Calculated properties

crystal & space group & functional & calculated band gap [eV] \\
\hline
HgMg3O4 & P-6m2 & AM05 & 0.36 \\
quaternary Heusler SnNiCoMn & - & LDA & 0.00 \\